Simulation summary

* Sc4NO3 (space group Pm-3m, no. 221): HSE06 ν_VRH 0.220, longitudinal acoustic velocity (polycrystalline average) 9.202 km/s, vt (polycrystal) 5.511 km/s, Debye temperature from elastic constants 817.5 K
* Pb2Ta2O7 (space group Fd-3m, no. 227), on the lattice of Ca2Ta2O7: PBEsol ν_VRH 0.315, longitudinal acoustic velocity (polycrystalline average) 5.777 km/s, vt (polycrystal) 3.000 km/s, Debye temperature from elastic constants 426.6 K
* Rh7Zn (space group Fm-3m, no. 225): PBEsol ν_VRH 0.275, longitudinal acoustic velocity (polycrystalline average) 6.173 km/s, vt (polycrystal) 3.441 km/s, Debye temperature from elastic constants 479.6 K
* SrCa3O4 (space group Pm-3m): r²SCAN ν_VRH 0.223, longitudinal acoustic velocity (polycrystalline average) 7.415 km/s, vt (polycrystal) 4.428 km/s, Debye temperature from elastic constants 593.9 K